{"formula": "a free-standing (100) film of 6 cation layers cut from monoclinic (P21/c) Hf0.5Zr0.5O2", "case": "Hf and Zr in alternate planes, with 2 NH3 taken up on each face per 27 Å² cell", "xc": "HSE06 on r2SCAN+rVV10 geometries", "remark": "not checked against measurements; sensitive to the arrangement of H; the k-mesh can miss a band edge", "electron affinity (from the bulk band edge, mean of both faces) [eV]": -0.25}
{"formula": "slab model of the monoclinic HfO2 (-101) surface (P21/c, free-standing, 8 cation layers)", "case": "clean surface", "xc": "HSE06 on r2SCAN+rVV10 geometries", "remark": "not checked against measurements; the k-mesh can miss a band edge", "electron affinity (from the bulk band edge, mean of both faces) [eV]": 2.08}
{"formula": "polar o-phase (Pca21) ZrO2 (100) film with 6 layers of metal ions and vacuum on both sides", "case": "polar axis along c, 4 H2O adsorbed on each surface per 26 Å² cell", "xc": "HSE06 on r2SCAN+rVV10 geometries", "remark": "not checked against measurements; some molecules are loosely bound and turn easily; sensitive to the arrangement of H; the k-mesh can miss a band edge", "electron affinity (from the bulk band edge, face with the higher vacuum level) [eV]": 2.54, "electron affinity (from the bulk band edge, face with the lower vacuum level) [eV]": 0.97}
{"formula": "freestanding (100) film of orthorhombic TiO2 (brookite, space group Pbca) with a thickness of 6 cation layers", "case": "hkl for a 9.2 × 5.4 × 5.1 Å cell, 1 O_ads (peroxo) per 28 Å² cell per side", "xc": "HSE06 on r2SCAN+rVV10 geometries", "remark": "not checked against measurements; the k-mesh can miss a band edge", "electron affinity (from the bulk band edge, mean of both faces) [eV]": 5.04}